First-principles data

Calculations on Au migration by the interstitial mechanism in MoN (Pnma) (axes b < c < a) with r²SCAN yield a Bader charge of Au (in the lowest state) of -0.77 e, a magnetic moment of Au (in the lowest state) of 0 μB, a relaxation volume (in the lowest state) of 25.7 Å³, a shortest Au-Mo distance (in the lowest state) of 2.44 Å and a shortest Au-N distance (in the lowest state) of 2.71 Å. With r²SCAN, we obtain for gold diffusion by exchange with a vacancy in NV (P-6m2) (replacing vanadium, with a vanadium-site vacancy as its partner) (remark: a structure wasn't relaxed in its final electronic state) a Bader charge of Au (at the transition state) of 0.33 e, a magnetic moment of Au (at the transition state) of 0.01 μB, a relaxation volume (at the transition state) of 8.4 Å³, a shortest Au-N distance (at the transition state) of 2.18 Å and a shortest Au-V distance (at the transition state) of 2.63 Å. With r²SCAN, we obtain for interstitial gold (Au_{i}) in NNb2 (P-31m) a Bader charge of Au of -1.51 e, a magnetic moment of Au of 0 μB, a relaxation volume of 22.7 Å³, a shortest Au-Nb distance of 2.40 Å and a shortest Au-N distance of 2.87 Å. Calculations on gold diffusion by exchange with a vacancy in Si2Zr (Cmcm) (substitutional on the Si site, bound to V_Si, lattice parameters c < a < b) with r²SCAN yield a Bader charge of Au (at the transition state) of -1.08 e, a magnetic moment of Au (at the transition state) of 0 μB, a relaxation volume (at the transition state) of 3.2 Å³, a shortest Au-Si distance (at the transition state) of 2.57 Å and a shortest Au-Zr distance (at the transition state) of 2.88 Å. With r²SCAN, we obtain for Au on Ru's site in RuSi (Pm-3m) a Bader charge of Au of -0.82 e, a magnetic moment of Au of 0 μB, a relaxation volume of 7.8 Å³, a shortest Au-Si distance of 2.64 Å and a shortest Au-Ru distance of 2.89 Å. Calculations on Au migration by the interstitial mechanism in Nb4N3 (I4/mmm) with r²SCAN yield a Bader charge of Au (in the lowest state) of -1.10 e, a magnetic moment of Au (in the lowest state) of 0 μB, a relaxation volume (in the lowest state) of 18.3 Å³, a shortest Au-Nb distance (in the lowest state) of 2.45 Å and a shortest Au-N distance (in the lowest state) of 3.09 Å.